At the DFT-r2SCAN level, orthorhombic TlCuInF6 [Imma, No. 74] shows a shortest Cu–F distance of 1.85 angstrom, a shortest In–F distance of 2.07 angstrom and a shortest Tl–F distance of 2.69 angstrom.
At the r²SCAN+U+rVV10 level, trigonal Mn2IBr3 [P-3m1, No. 164] shows an average Bader charge of Mn of 1.32 e, an average Bader charge of I of -0.58 e and an average Bader charge of Br of -0.69 e.
According to DFT-r2SCAN, monoclinic Au6Ga2Al [C2/m, No. 12] has a reflectivity (450 nm) of 69 %, a reflectivity (550 nm) of 74 %, a reflectivity (633 nm) of 77 % and a reflectivity (650 nm) of 77 %.
At the r²SCAN+rVV10 shifted to the HSE06 gap level, monoclinic Cs3Nd2HoTe6 [C2/m, No. 12] (remark: 4f levels left out) shows a computed blueshift of the absorption onset from the bandgap of 0.78 eV, a photon energy at which the direct absorption coefficient reaches 10 μm⁻¹ of 2.76 eV, a direct absorption coefficient at 589 nm of 0.00 per μm and an ideal solar cell efficiency for a 0.5 μm thick absorber with direct absorption only of 6.6 %.
According to DFT-HSE06, C6H8NO3P [P21] has a computed Eg^dir of 5.08 eV and a computed band gap with SOC of 5.08 eV.
At the DFT-r2SCAN level, tetragonal Ac2RuO5 [I4/m, No. 87] shows an Ac 6d PDOS per atom integrated over occupied states of 1.0, a DOS-weighted average of E − E_VBM over occupied Ac 6d states of -2.74 eV, an Ac 5f PDOS per atom integrated over occupied states of 0.4, a DOS-weighted average of E − E_VBM over occupied Ac 5f states of -2.13 eV, a Ru 4d PDOS per atom integrated over occupied states of 5.9 and a DOS-weighted average of E − E_VBM over occupied Ru 4d states of -4.33 eV.
At the DFT-r2SCAN level, tetragonal Ta5GaGe2 [I4/mcm, No. 140] shows an Im ε_inter at ħω = 0.5 eV of 73, an Im ε_inter at ħω = 0.75 eV of 54, an Im ε_inter at ħω = 1 eV of 38, an Im ε_inter at ħω = 1.25 eV of 30, an Im ε_inter at ħω = 1.5 eV of 27 and an Im ε_inter at ħω = 2 eV of 20.
According to r²SCAN+rVV10 shifted to the HSE06 gap, monoclinic V3O7(OH) [P2_1/m, No. 11] has a refractive index for 589 nm light polarised at an angle of 3° to the a-axis of 2.24, a refractive index at 589 nm for light polarized along b of 2.38 and a refractive index at 589 nm approximately along c* of 2.48.
According to r²SCAN+rVV10 shifted to the HSE06 gap, rhombohedral Er7FeI12 [R-3, No. 148] (remark: 4f levels left out) has a computed blueshift of the absorption onset from the bandgap of 0.07 eV, a photon energy at which the direct absorption coefficient reaches 10 μm⁻¹ of 2.21 eV, a direct absorption coefficient at 589 nm of 4.8 per μm and an ideal solar cell efficiency for a 0.5 μm thick absorber with direct absorption only of 14.0 %.
According to DFT-r2SCAN, InCr5S8 [P1] has a computed band-gap energy of 1.18 eV.
At the r²SCAN+U level, monoclinic Sr2MnHfO6 [C2/m, No. 12] shows a largest magnetic moment from the spin density integrated over an atomic sphere of 2.57 μB.
At the DFT-r2SCAN level, tetragonal Ti4Pt5Zn [P4/mmm, No. 123] shows a resistivity × MFP, worst axis of 20.3 ×10⁻¹⁶ Ω m².